DFT results

PBEsol on r2SCAN geometries predicts that Cr dissolved in cubic NiSi<sub>2</sub> (#225) (rich limits set by the pure elements or spontaneous vacancies, ignoring other compounds) (remark: the same calculation in r2SCAN missed its lab check) has a Ni-rich equilibrium activation enthalpy of diffusion via V_Ni, with its most stable site as the zero of energy of 6.95 eV and a Q (V_Ni mechanism, equilibrium, Si-rich, from the most stable site) of 4.78 eV.